Simulation summary

NiCo3Te8 (R-3m) by r²SCAN+rVV10 → absorptive part of the interband relative permittivity at 0.5 eV 21, absorptive part of the interband relative permittivity at 0.75 eV 25, absorptive part of the interband relative permittivity at 1 eV 26, absorptive part of the interband relative permittivity at 1.25 eV 24, absorptive part of the interband relative permittivity at 1.5 eV 16, absorptive part of the interband relative permittivity at 2 eV 17
hexagonal ZrTaNi₆ (P6̄m2) by DFT-r2SCAN → absorptive part of the interband relative permittivity at 3 eV 20, absorptive part of the interband relative permittivity at 5 eV 8.7
trigonal Pa₂H₂SeS (P3̄m1) by DFT-r2SCAN → absorptive part of the interband relative permittivity at 0.5 eV 44, absorptive part of the interband relative permittivity at 0.75 eV 32, absorptive part of the interband relative permittivity at 1 eV 23, absorptive part of the interband relative permittivity at 1.25 eV 17, absorptive part of the interband relative permittivity at 1.5 eV 15, absorptive part of the interband relative permittivity at 2 eV 5.7
LaPd15Bi4 (P4/mmm) by DFT-r2SCAN → absorptive part of the interband relative permittivity at 3 eV 12, absorptive part of the interband relative permittivity at 5 eV 8.2